Simulation summary

HgGeS, (11-20)-oriented film, film thickness ~9 Å by DFT-LDA → EA 4.49 eV
rhombohedral Cs5CuBi2 (R-3m, No. 166), (11-20) face, film thickness 16.1 Å by r²SCAN → EA 1.72 eV
tetragonal nickel(II) aluminate (NiAl2O4) (I41/amd, No. 141), beryllium on the aluminum site, 1 of 8 replaced by TM → N(E) within ~0.4 eV of E_F 0.359 states/eV per atom, spin polarization near the Fermi level -100 %, net μ_spin per cell 9 Bohr magnetons, maximum local spin moment 1.734 Bohr magnetons
cubic Cs2NaTiF6 (Fm-3m, No. 225) by HSE → magnetization M 0.10 μ_B/atom
Cu3Ga (Pm-3m) by r²SCAN → cell length a 3.648 Å, density 8.905 g cm⁻³, average nearest-neighbor distance 2.580 Å, average distance d_avg from Cu to the 12 nearest atoms 2.580 Å
monoclinic ordered Sn0.6Ge0.4 (C2, No. 5), indium on the tin site (site 1 of 6), 1 of 18 replaced by HSE → N(E) within ~0.4 eV of E_F 0.134 states/eV per atom
tetragonal HfZr2CN2 (I4/mmm, No. 139), silicon on the carbon site, 1 of 5 replaced by r²SCAN → ΔE_sub 3.89 eV
monoclinic ordered Sn0.2Ge0.8S0.2Te0.8 (Cm, No. 8) by GGA-PBEsol → conduction-band effective mass 0.12 m_0
UCuSb2 (P4/nmm), (101) surface, 7.8 Å film by DFT-LDA → magnetization M 0.57 μ_B/atom
hexagonal Ta2Nb2MoP5 (P-6m2, No. 187) by HISS → N(E) within ~0.4 eV of E_F 0.226 states/eV per atom
Co4Cu (R-3m) by r²SCAN → elastic modulus C13 99.93 GPa, elastic modulus C33 371.4 GPa, elastic modulus C44 76.27 GPa, maximum local spin moment 1.903 Bohr magnetons, Poisson's ratio (Voigt–Reuss–Hill average) 0.297, polycrystalline longitudinal elastic wave velocity v_l 5.993 km s⁻¹
monoclinic Ca5As4P4 (C2/m, No. 12), (0 1 0) face, film thickness 6.0 Å by r²SCAN → EA 2.06 eV